SiO2 on the polar faces of 4H-SiC, C dangling bond (backed by three Si) with added NH2 (charge 0; 0.6 Å into the amorphous SiO2 from the interface at the C face (000-1) of 4H-SiC; nearest its centre are N at 0.3 Å, H at 1.0 Å and H at 1.0 Å) in a stack
functional: PBEsol on HSE06 geometries
remark: atoms' shifts narrowly missed their lab check; one small model of the interface
defect-induced C 1s BE shift in the initial-state approximation (one atom, 3.1 Å from the defect center): 0.04 eV
defect-induced O 1s BE shift in the initial-state approximation (one atom, 3.1 Å from the defect center): -0.24 eV
defect-induced O 1s BE shift in the initial-state approximation (one atom, 3.2 Å from the defect center): 0.07 eV
defect-induced C 1s BE shift in the initial-state approximation (one atom, 3.2 Å from the defect center): 0.00 eV
defect-induced Si 2p XPS binding energy shift in the initial-state approximation, averaged over 2 atoms located 3.3 Å from the center of the defect: 0.03 eV
defect-induced O 1s XPS binding energy shift in the initial-state approximation, averaged over 3 atoms located 3.3 Å from the center of the defect: 0.05 eV